{"compound": "Ga dangling bond (backed by two As and one O) with Si in place of the Ga near the interface of Al2O3 on Ga-terminated GaAs(001)", "system": "interface 2: GaAs(001)/Al₂O₃, lower GaAs face, cation termination, 0.5 Å into GaAs", "method": "r²SCAN", "remark": "one site in one model; not checked against measurements", "passivation reaction energy (negative if exothermic) exchanging atoms with Si and α-Ga (Fermi level at mid-gap of GaAs) [eV]": 0.21}